Calculated properties

MoZrS4 in P-6m2, I substituting for S (IS) (next to 3 Zr), 1-in-16 doping, with -1.6% equibiaxial strain parallel to (0001) by PBEsol → average DOS within approximately ±0.4 eV of the Fermi level 0.244 states/eV per atom
Hf2MgN3I in P4/mmm, neutral vacancy on the N sublattice (VN) (6-fold site), 28-atom simulation cell by PBEsol → average DOS within approximately ±0.4 eV of the Fermi level 0.230 states/eV per atom
Pd4Ga19Pb in P4/m by r²SCAN+rVV10 (remark: doubtful) → average DOS within approximately ±0.4 eV of the Fermi level 0.231 states/eV per atom
Pd5Ca in P6/mmm, Sr substituting for Ca (SrCa), 1 of 6 replaced by PBEsol → average DOS within approximately ±0.4 eV of the Fermi level 0.821 states/eV per atom
MoNbN2 in Pmm2, C substituting for N (CN) (next to 2 Mo and 4 Nb), x_C = 25% by r2SCAN → average DOS within approximately ±0.4 eV of the Fermi level 0.233 states/eV per atom
TiTaO4 in P21/c by r2SCAN → average DOS within approximately ±0.4 eV of the Fermi level 0.314 states/eV per atom, spin polarisation of the electronic states near the Fermi level 72.70 %, largest local magnetic moment (spin contribution) 0.586 Bohr magnetons
Si2GeSn in R3m by PBE → average DOS within approximately ±0.4 eV of the Fermi level 0.093 states/eV per atom
alpha-Ti in P63/mmc, Mg substituting for Ti, 6.25% Mg by r²SCAN+rVV10 → average DOS within approximately ±0.4 eV of the Fermi level 1.088 states/eV per atom
Ni6Pt in R-3m, Pd substituting for Ni (PdNi) (site 3 of 3), x_Pd = 16.7% by PBEsol → average DOS within approximately ±0.4 eV of the Fermi level 1.477 states/eV per atom, spin polarisation of the electronic states near the Fermi level -62.04 %, net magnetic moment of the simulation cell (spin only) 3.799 Bohr magnetons, largest local magnetic moment (spin contribution) 0.755 Bohr magnetons
Al4Sr in I4/mmm, In substituting for Al (InAl) (4-fold site), 1 of 20 replaced by PBEsol → average DOS within approximately ±0.4 eV of the Fermi level 0.292 states/eV per atom
RhLaAs in I41md, Si substituting for As (SiAs), x_Si = 10% by revTPSS → average DOS within approximately ±0.4 eV of the Fermi level 0.595 states/eV per atom
CrCuBr4 in P2/m, S substituting for Br (SBr) (next to 1 Cr and 2 Cu), 1 of 16 replaced by vdW-DF-cx → average DOS within approximately ±0.4 eV of the Fermi level 0.518 states/eV per atom, spin polarisation of the electronic states near the Fermi level 65.75 %, net magnetic moment of the simulation cell (spin only) 11 Bohr magnetons, largest local magnetic moment (spin contribution) 3.067 Bohr magnetons
NiPtCu6 in P-6m2 by r2SCAN → average DOS within approximately ±0.4 eV of the Fermi level 0.530 states/eV per atom
1T-NiTe2 in P-3m1, Pt substituting for Ni, 1 in 9 by BLYP → average DOS within approximately ±0.4 eV of the Fermi level 0.502 states/eV per atom
TaSiC2 in P3m1, +1.5% biaxial strain in the (0001) plane, indexed on the ordered cell by PBE → average DOS within approximately ±0.4 eV of the Fermi level 0.245 states/eV per atom
orthorhombic NiGe in Pnma, (010) surface, 5.1 Å film by PBEsol → average DOS within approximately ±0.4 eV of the Fermi level 0.548 states/eV per atom
AgAu4Y in F-43m, Cd substituting for Au (CdAu), 1 of 16 replaced by PBE → average DOS within approximately ±0.4 eV of the Fermi level 0.462 states/eV per atom
Ga2NP in P3m1, Se substituting for P (SeP), 1 of 9 replaced by r²SCAN+SOC (remark: doubtful) → average DOS within approximately ±0.4 eV of the Fermi level 0.066 states/eV per atom
MoN in P63/mmc, Bi substituting for Mo (site 1 of 2), 1 in 16 by PW91 → average DOS within approximately ±0.4 eV of the Fermi level 0.416 states/eV per atom
Mo2WNbS8 in P3m1 by LDA → average DOS within approximately ±0.4 eV of the Fermi level 0.187 states/eV per atom
GaInSbAs in R3m, Cd substituting for In (CdIn), 1 of 7 replaced by PBEsol (remark: doubtful) → average DOS within approximately ±0.4 eV of the Fermi level 0.158 states/eV per atom
CuAl in P4/mmm, (001) biaxial strain, ε_∥ = +1.5% by PBEsol → average DOS within approximately ±0.4 eV of the Fermi level 0.309 states/eV per atom
AlAgSb4O12 in P2/m by PBE (remark: doubtful) → average DOS within approximately ±0.4 eV of the Fermi level 0.063 states/eV per atom
hexagonal titanium diboride, neutral N in an interstitial position (N_i), 24-atom simulation cell by PBE → average DOS within approximately ±0.4 eV of the Fermi level 0.205 states/eV per atom